Computed values

DFT-PBE run on ordered Sn0.125Ge0.625Si0.25 (space group R3m, rhombohedral), at 1.5 GPa finished: volume = 24 Å³ per atom
PBE+D3(BJ) run on Mg3Al2N4 (space group C2/c, monoclinic), +3% uniaxial strain along [001] finished: energy relative to the unstrained cell = 3.993 meV/atom, uniaxial stress, positive in tension = 4.157 GPa
DFT-PBE run on ordered Mg0.5Zn0.5Se (space group P3m1, trigonal) finished: bulk modulus = 50 GPa
WC run on Co3PdGeSi3 (space group R3, rhombohedral) finished: calculated band gap = 0.0 eV
DFT-PBE run on In2GaN3 (space group P3m1, trigonal) finished: volume = 15 Å³ per atom
DFT-HSE06 run on zirconium nitride fluoride (space group P-43m, cubic) (remark: doubtful: it includes the strain energy of another functional's geometry) finished: energy relative to the F-43m order = -132.3 meV/atom
MACE-MPA-0 (machine-learned potential) run on GaSbSeTe2 (space group Imm2, orthorhombic) finished: volume = 28 Å³ per atom
DFT-r2SCAN run on Sc2TaVO8 (space group I-4, tetragonal), +3% biaxial strain in the (001) plane, other dimensions held (remark: doubtful) finished: hole mass (harmonic mean over directions) = 2.328 m_e, energy relative to the unstrained cell = 25.90 meV/atom
vdW-DF-cx run on Mg2SiGeO6 (space group R3, rhombohedral) (remark: doubtful: it includes the strain energy of another functional's geometry) finished: energy of formation = -2.6 eV per atom
DFT-PBE run on Ag2InGaTe4 (space group Aem2, orthorhombic) finished: density of states within about 0.4 eV of the Fermi level = 0.113 states/eV per atom, energy relative to the I-4 order = 30.95 meV/atom
DFT-r2SCAN run on zirconium(III) nitride (space group P6_3/mmc, hexagonal), +0.5% uniaxial strain along [0001] (remark: without LO-TO splitting) finished: top optical phonon = 613 cm⁻¹
MACE-MPA-0 (machine-learned potential) run on TiNbCSi (space group R3m, rhombohedral) finished: volume = 14 Å³ per atom
DFT-PBEsol run on LiLa2FeO6 (space group R-3, rhombohedral) finished: hole mass (harmonic mean over directions) = 1.191 m_e, largest spin moment on one atom = 2.280 μB
MACE-MPA-0 (machine-learned potential) run on SnMoS4 (space group Imma) finished: shear modulus (Hill average) = 21.87 GPa, Young's modulus (Hill average) = 54.13 GPa
MACE-MPA-0 (machine-learned potential) run on ordered InTe0.25S0.75, atomically thin sheet, +3% biaxial strain in its plane finished: energy relative to the unstrained cell = 9.553 meV/atom, mean in-plane stress, positive in tension = 0.899 N/m
r2SCAN+rVV10 run on titanium digermanide (space group I4/mmm, tetragonal) (remark: doubtful: it includes the strain energy of another functional's geometry) finished: energy relative to the Fddd structure = 189.5 meV/atom
optB86b-vdW run on W2CoPt (space group Pmm2, orthorhombic), at 8 GPa finished: density of states within about 0.2 eV of the Fermi level = 0.562 states/eV per atom, mean Fermi velocity = 4.581 10⁵ m/s
WC run on α-dilithium oxide, +3.6% biaxial strain in the (110) plane finished: energy relative to the unstrained cell = 11.38 meV/atom, mean in-plane stress, positive in tension = 5.843 GPa
DFT-PBE run on RhNiCu (space group I4mm, tetragonal) finished: density of states within about 0.2 eV of the Fermi level = 1.276 states/eV per atom, mean Fermi velocity = 2.724 10⁵ m/s, spin polarisation near the Fermi level = -39.50 %, largest spin moment on one atom = 0.664 μB
DFT-PBE run on GaAlNP (space group Cm, monoclinic), -2% biaxial strain in the (010) plane finished: mean electron mass = 0.16 electron masses
DFT (LDA) run on WReS3Te (space group P3m1, trigonal) finished: density of states within about 0.2 eV of the Fermi level = 0.469 states/eV per atom, largest spin moment on one atom = 0.001 μB
DFT-PBE run on Li3AgO3 (space group P4_2/mnm, tetragonal) (remark: doubtful) finished: calculated smallest direct gap = 1.490 eV
DFT-r2SCAN run on vanadium(IV) oxide (space group P4_2/mnm, tetragonal), on the lattice of SnO2 finished: net moment = 0.3 μB per atom
MACE-MPA-0 (machine-learned potential) run on Ti2NbVO8 (space group Cmm2, orthorhombic) finished: volume = 11 Å³ per atom